DFT results

| Formula | Symmetry | Theory | Rb 4p electron count per atom (filled states) | Centre of gravity of the occupied Rb 4p states with respect to the Fermi energy [eV] | Cr 3d electron count per atom (filled states) | Centre of gravity of the occupied Cr 3d states with respect to the Fermi energy [eV] | Br 4p electron count per atom (filled states) | Centre of gravity of the occupied Br 4p states with respect to the Fermi energy [eV] |
|---|---|---|---|---|---|---|---|---|
| Rb2CrBr6 | Fm-3m | r2SCAN+U+rVV10 | 6.0 | -9.13 | 4.6 | -1.82 | 5.4 | -1.41 |